SnMn2Te4 (No. 65) | AM05 (remark: not the ground state) | average DOS within approximately ±0.2 eV of the Fermi level 0.384 states/eV per atom | max. atomic spin moment m_s 4.037 μB